Calculated properties

low quartz (SiO2), zirconium incorporated on the silicon sublattice adjacent to hydrogen at an interstitial site, charge +1, C1 symmetry, atom: the defect's H, with 1 O as neighbours | r²SCAN | ω_E (stiffest axis, all other atoms clamped) 3195 cm⁻¹ | Einstein wavenumber along the intermediate principal axis (all other atoms fixed) 1128 cm⁻¹ | Einstein-oscillator wavenumber ν̃_E for one atom vibrating along its axis of smallest force constant in an otherwise rigid lattice 621 cm⁻¹
amorphous InGaZnO4 generated with a cooling rate of 270 K/ps, O atom (bonded to 3 In and 1 Zn; to 2 In, 1 Ga and 1 Zn without the defect; 2.38 Å from the defect) at an O vacancy holding two H (charge +2; as one H on metal and a hydroxyl; the missing O was bonded to 3 Zn; nearest metals Zn at 1.8 Å, Zn at 2.2 Å, Zn at 2.5 Å, Zn at 3.2 Å and In at 3.7 Å) | r²SCAN (remark: such values missed their lab check; a learned potential made the glass) | ¹⁷O quadrupole coupling constant (C_Q) 3.94 MHz | asymmetry η_Q of the quadrupole coupling tensor 0.35
a-WO3 surface (4.1 OH nm⁻²) representing the native oxide of tungsten, reaction O-H* + MoO2Cl2 → O-MoO2Cl* + HCl at a full inhibitor layer of butanethiol (bound by BuSH + OH* → C4H9S* + H2O; 4.1 per nm²), less one molecule per cell,, in-plane cell area 1.46 nm², pressure of the gas 10 Pa | transition-state theory on HSE06-D3(BJ)//r²SCAN+rVV10 (remark: not checked against measurements; one patch of a glass that a learned potential made; with estimated vibrations) | log10 of the net turnover frequency in s⁻¹ at 250 °C, neglecting competing reactions -2.6 | log10 of the net turnover frequency in s⁻¹ at 400 °C, neglecting competing reactions -2.2 | log10 of the net turnover frequency in s⁻¹ at 550 °C, neglecting competing reactions -2.0
a 4-atom Co cluster on monolayer 1T-HfS2, lowest form found, unreacted with the surface | GGA-PBEsol (remark: the same calculation in r2SCAN+rVV10 missed its lab check; the flat form isn't level) | cluster binding energy per atom vs. separated adatoms on the surface (positive = bound) -0.08 eV | E/atom above the bulk metal 1.04 eV | cluster binding energy per atom with respect to atoms in vacuum (> 0 if bound) 4.78 eV
initially bare amorphous Al2O3, after replacing 9.9 O per nm² by 2 F each, 1.11 nm² cell | RPBE//r²SCAN+rVV10 (remark: a rebuilt layer, which a real surface needn't reach; one patch of a glass that a learned potential made; the slab may be too thin) | vacuum level shift relative to the unmodified surface, referenced to the electrostatic potential deep in the slab 1.74 eV
a free-standing (011) film of 8 cation layers cut from polar orthorhombic (Pca21) Hf0.5Zr0.5O2, polar axis c, Hf and Zr in alternate planes, with 1 × (O replaced by N on the positive face and H⁺ added on the negative face) per 37 Å² cell | r²SCAN+rVV10 (remark: not checked against measurements; rough, as the bare film leaves this phase) | total-energy change from the pristine slab per charge pair introduced at the surfaces, with NH3 as reactant and H2O as product (negative = exothermic) 2.074 eV
RuAl (Pm-3m), randomly placed interstitial H atoms, 6.1 per 100 lattice sites, atoms at rest, averaged over directions | r²SCAN + Kubo-Greenwood on PBEsol geometries (remark: not checked against measurements) | residual electrical resistivity 4.4 uOhm cm | ratio of residual resistivity ρ_0 to defect content 0.72 μΩ cm per % of sites
amorphous In3GaZn2O8 with an amorphous Al2O3 overlayer, Ga atom (bonded to 4 O at 1.81 to 1.94 Å; 6.4 Å into the amorphous In3GaZn2O8 from the interface) in a stack | HSE06 ΔSCF (remark: atoms' shifts narrowly missed their lab check; one small model of the interface) | gallium 2p binding energy minus its average over the interior of the amorphous In3GaZn2O8 layer 0.15 eV
gas-phase reaction [V(OH)4]2 → 2 V(OH)4 | ωB97M-V//PBE0-D3(BJ) (remark: not checked against measurements; a ground state's spin is unsure) | 298 K dissociation enthalpy 91.3 kJ mol⁻¹ | ΔG_rxn at 298 K and 1 bar 30 kJ mol⁻¹ | ΔG_rxn at 500 K and 1 bar -13 kJ mol⁻¹ | ΔG_rxn at 700 K and 1 bar -57 kJ mol⁻¹
otherwise bare Si(001)-(2×1), reaction Si2H5* → SiH2* + SiH3* (decomposition of an adsorbed fragment; the group's SiH3 moves to a surface Si atom that is three or more bonds from its site, and its Si atom bonds to a surface Si atom that is two bonds from its site) at the two atoms of one dimer (Si-Si2H5 and Si-H), lateral cell area of 2.36 nm² | RPBE//r²SCAN+rVV10 (remark: not checked against measurements) | reaction energy for forming the product at the most favorable site found -0.81 eV
Cp(ads) → cyclo[CCHCHCHCH](ads) + H(ads) on the Ru(0001) surface | optB88-vdW//rev-vdW-DF2 (remark: the same calculation in rev-vdW-DF2 missed its lab check) | energy barrier for the surface reaction from the adsorbed initial state 0.95 eV
MoSi2 (I4/mmm), C11b structure, under a constant hydrostatic pressure of 8 GPa, in tension along [100], other stresses relaxed, stress and strain counted from the hydrostatic state | r²SCAN | ΔV/V_0 at 1% tensile strain 0.6 % | ΔV/V_0 at 2.5% tensile strain 1.5 % | ΔV/V_0 at 5% tensile strain 3.0 % | ΔV/V_0 at 7.5% tensile strain 4.5 % | ΔV/V_0 at 10% tensile strain 6.0 % | ΔV/V_0 at 12.5% tensile strain 7.5 %